Calculated properties

With LAK on r2SCAN geometries, we obtain for InGaZnO4:Nb (R3m, 25% substitution on the In site, [Nb] = 3.1×10²¹ cm⁻³) (crystal with Ga and Zn in separate layers, periodic array of neutral dopants, at the undoped r2SCAN lattice, site symmetry 3m, no spin-orbit coupling) (remark: not checked against measurements; another form is close in energy, and other methods may prefer it; its carriers are neither clearly free nor bound) a mean energy of the majority-spin Nb d level in the conduction band (above the valence band edge) of 3.18 eV, a bottom of the majority-spin Nb d level in the conduction band (above the valence band edge) of 2.35 eV, a top of the majority-spin Nb d level in the conduction band (above the valence band edge) of 3.65 eV, a filling of the majority-spin Nb d level in the conduction band of 53 % and a share on Nb of the majority-spin Nb d level in the conduction band of 76 %.